Calculated properties

| Formula | Space group | Case | Theory | Remark | Result |
|---|---|---|---|---|---|
| SrMgSnSe$_4$ | #43 | - | r2SCAN+rVV10 | - | ⟨V$_{Bader}$⟩(Sr) 20.1 Å3; ⟨V$_{Bader}$⟩(Mg) 6.9 Å3; ⟨V$_{Bader}$⟩(Sn) 20.1 Å3; ⟨V$_{Bader}$⟩(Se) 37.7 Å3 |
| ordered Mg$_{0.5}$Hg$_{0.5}$S | #160 | - | r2SCAN | - | shear modulus of elasticity 17.3 GPa; modulus of elasticity 47.2 GPa; Poisson's ratio (μ) 0.37; ρ$_{calc}$ 4.94 g cm⁻³; hydrostatic bulk modulus 58.7 GPa; universal elastic anisotropy index 1.3 |
| AgTa(PO4)2 | C2/m | - | r2SCAN | elastically unstable | elastic tensor component C$_{44}$ 2.9 GPa; elastic tensor component C$_{55}$ 48.8 GPa; elastic tensor component C$_{66}$ 26.5 GPa; elastic tensor component C$_{15}$ 43.9 GPa; elastic tensor component C$_{25}$ 25.0 GPa; elastic tensor component C$_{35}$ 35.5 GPa |
| Cr3Pt | Pm-3n | - | r2SCAN | - | ω$_p$ 2.16 eV; √⟨v_F²⟩ 2.10 ×10⁵ m/s; λ × ρ$_0$ 23.7 ×10⁻¹⁶ Ω m² |
| Heusler Au$_2$MnIn | - | - | r2SCAN | - | ω$_p$ 7.60 eV; √⟨v_F²⟩ 10.5 ×10⁵ m/s; λ × ρ$_0$ 9.64 ×10⁻¹⁶ Ω m²; degree of spin polarization of the current 22 % |
| LaNiRhGaSn | P4/nmm | - | r2SCAN | - | ⟨V$_{Bader}$⟩(La) 21.7 Å3; ⟨V$_{Bader}$⟩(Ni) 17.0 Å3; ⟨V$_{Bader}$⟩(Rh) 20.7 Å3; ⟨V$_{Bader}$⟩(Ga) 17.2 Å3; ⟨V$_{Bader}$⟩(Sn) 20.9 Å3 |
| CaInTe$_2$ | #123 | - | r2SCAN+rVV10 | - | principal component of the electric field gradient at the calcium site 0.80 ×10²¹ V/m²; (V$_{xx}$ − V$_{yy}$)/V$_{zz}$ at the Ca site 0.00; absolute value of the nuclear quadrupole coupling constant of calcium 0.789 MHz; highest pure quadrupole resonance frequency of calcium 0.169 MHz; principal component of the electric field gradient at the indium site 1.94 ×10²¹ V/m²; (V$_{xx}$ − V$_{yy}$)/V$_{zz}$ at the In site 0.00 |
| Na$_2$TaCl$_6$ | #14 | - | r2SCAN+rVV10 | - | saturation magnetisation μ_0M_s 0.055 T |
| MgAg$_4$Al$_2$ | #166 | - | r2SCAN | metallic, and in good metals electrons carry most of the heat | Pugh's ratio B/G 2.86; longitudinal sound velocity v$_L$ 4.03 km s⁻¹; transverse elastic wave velocity v$_t$ 1.97 km s⁻¹; Debye sound velocity v$_D$ 2.21 km s⁻¹; characteristic Debye temperature Θ 253 K; minimum lattice thermal conductivity κ$_{min}$ 0.65 W/mK |
| Y$_2$Ru$_5$AlSi$_2$ | #127 | - | r2SCAN | - | position of the reflectivity dip 610 nm; reflectance R(λ$_{dip}$) 41 % |
| Sr$_2$MgPt$_3$Zn$_4$ | #115 | - | r2SCAN | - | elastic tensor component C$_{11}$ 105 GPa; elastic tensor component C$_{12}$ 56.7 GPa; elastic tensor component C$_{13}$ 76.7 GPa; elastic tensor component C$_{33}$ 114 GPa; elastic tensor component C$_{44}$ 30.0 GPa; elastic tensor component C$_{66}$ 26.7 GPa |
| Ag2SnBi | P4/mmm | - | r2SCAN | - | absolute value of the nuclear quadrupole coupling constant of bismuth 44.3 MHz; highest pure quadrupole resonance frequency of bismuth 7.39 MHz |
| Cs3Y3PuS8 | R-3m | - | r2SCAN+rVV10 | - | modulus of the Pu atomic spin moment with SO coupling 3.80 Bohr magnetons; total m$_s$ (with SOC) 3.85 μB per formula unit |
| Rh$_2$Bi$_3$ | #167 | - | r2SCAN | - | mean Bader charge on rhodium atoms -0.53 e; mean Bader charge on bismuth atoms 0.35 e |
| C$_8$H$_{12}$FeN$_2$O$_4$S | #26 | - | r2SCAN+rVV10 shifted to the HSE06 gap | - | long-wavelength limit of the optical refractive index n$_∞$ 1.64; electronic part of the relative permittivity (ε$_{el}$) 2.68; n(589 nm) 1.66; long-wavelength Δn 0.071; birefringence value (Δn) at λ = 589 nm 0.075; Abbe no. 55 |
| YPdP | #11 | - | r2SCAN | - | Y 4d contribution to N(E$_F$) in states per eV per Y atom 0.15; Pd 4d contribution to N(E$_F$) in states per eV per Pd atom 0.089; P 3p contribution to N(E$_F$) in states per eV per P atom 0.072 |
| Ti$_4$Fe$_3$Co$_2$ | #164 | - | r2SCAN | - | unscreened Drude plasma energy 3.52 eV; lowest bare plasma energy over all polarisations 3.31 eV; ħω of the lowest plasmon 15.59 eV; absorptance averaged over the solar spectrum in the opaque limit 44 %; daylight transmission at 10 nm thickness 20 %; spectral width of the hyperbolic regime 0.00 eV |
| SrNi$_2$BiSb | #11 | - | r2SCAN | - | Ni 3d PDOS per atom integrated over occupied states 9.0; normalized first moment of the occupied Ni 3d projected density of states about E$_F$ -1.59 eV; Bi 6s PDOS per atom integrated over occupied states 1.8; normalized first moment of the occupied Bi 6s projected density of states about E$_F$ -11.32 eV; Bi 6p PDOS per atom integrated over occupied states 3.6; normalized first moment of the occupied Bi 6p projected density of states about E$_F$ -3.45 eV |
| Bi$_2$CoO$_5$ | #15 | - | r2SCAN+U | - | theoretical VBM–CBM gap 0.23 eV |
| FrPt$_2$S$_3$ | #166 | - | r2SCAN+rVV10 | - | electron effective mass for density of states calculations 1.4 m0; effective density of states at the conduction band edge at 300 K 4.2e+19 per cm³; splitting between the lowest and second-lowest conduction bands 0.62 eV; hole effective mass m$_h$* 2.0 m0; hole DOS effective mass 7.4 m0; N$_V$ (300 K) 5.1e+20 per cm³ |
| Sc$_2$ZrAgO | #123 | - | r2SCAN | metallic, and in good metals electrons carry most of the heat | Pugh's ratio B/G 1.57; longitudinal sound velocity v$_L$ 6.20 km s⁻¹; transverse elastic wave velocity v$_t$ 3.64 km s⁻¹; Debye sound velocity v$_D$ 4.04 km s⁻¹; characteristic Debye temperature Θ 467 K; minimum lattice thermal conductivity κ$_{min}$ 1.1 W/mK |
| Cu2Ga2TeS3 | C2 | - | HSE06 | - | theoretical VBM–CBM gap 1.77 eV |
| Hf3TiFe4 | P4/mmm | - | r2SCAN | - | ⟨V$_{Bader}$⟩(Hf) 13.5 Å3; ⟨V$_{Bader}$⟩(Ti) 10.2 Å3; ⟨V$_{Bader}$⟩(Fe) 16.8 Å3 |
| GdMg2Ag | Fm-3m | 155Gd Mössbauer spectrum | r2SCAN | - | isomer shift δ at the Gd site referred to a source embedded in SmPd$_3$ 0.46 mm/s; signed quadrupole coupling constant (QCC) of Gd 0.32 mm/s; principal component of the electric field gradient at the gadolinium site 0.72 ×10²¹ V/m²; (V$_{xx}$ − V$_{yy}$)/V$_{zz}$ at the Gd site 0.00 |
| Sc4CP2 | Pbam | - | r2SCAN | - | principal component of the electric field gradient at the carbon site -1.42 ×10²¹ V/m²; (V$_{xx}$ − V$_{yy}$)/V$_{zz}$ at the C site 0.73; principal component of the electric field gradient at the phosphorus site 2.44 ×10²¹ V/m²; (V$_{xx}$ − V$_{yy}$)/V$_{zz}$ at the P site 0.12 |
| IrPdAl$_2$ | #225 | - | r2SCAN | - | mean Bader charge on iridium atoms -2.91 e; mean Bader charge on palladium atoms -1.33 e; mean Bader charge on aluminum atoms 2.12 e |
| CrMnFe$_2$ | #71 | - | r2SCAN | - | resistivity–mean free path product along the worst axis 27.6 ×10⁻¹⁶ Ω m²; degree of spin polarization of the current 21 % |
| Y$_5$Ru$_4$Ag | #123 | - | r2SCAN | - | Y 4d PDOS per atom integrated over occupied states 2.1; normalized first moment of the occupied Y 4d projected density of states about E$_F$ -1.84 eV; Ru 4d PDOS per atom integrated over occupied states 7.5; normalized first moment of the occupied Ru 4d projected density of states about E$_F$ -1.54 eV; Ag 4d PDOS per atom integrated over occupied states 9.8; normalized first moment of the occupied Ag 4d projected density of states about E$_F$ -5.23 eV |
| BaBi$_2$Al$_2$O$_7$ | #155 | - | r2SCAN + spin-orbit coupling | - | magnitude of the valence-band spin splitting 0.00 meV; spin-splitting energy ΔE (CB) 44 meV |
| LaGaSi | #109 | - | r2SCAN | - | ⟨V$_{Bader}$⟩(La) 23.0 Å3; ⟨V$_{Bader}$⟩(Ga) 20.8 Å3; ⟨V$_{Bader}$⟩(Si) 23.5 Å3 |
| TaNb3N | P2/m | - | r2SCAN | - | Ta 5d contribution to N(E$_F$) in states per eV per Ta atom 0.71; Nb 4d contribution to N(E$_F$) in states per eV per Nb atom 0.51; N 2p contribution to N(E$_F$) in states per eV per N atom 0.096 |
| C$_{10}$H$_{15}$N$_3$OS | #2 | - | r2SCAN+rVV10 | - | hole band mass in a direction inclined at 3° to [001] 2.8 m0; valence-band hole effective mass at an angle of 5° to the reciprocal axis a* 8.3 m0 |